First-principles data

1. rhombohedral InSeSn (space group R-3m): r²SCAN+rVV10 density 5.48 g/cm³, energy above competing phases 85 meV/atom, cohesive energy 3.30 eV/atom, states at Fermi level 0.07 per eV per atom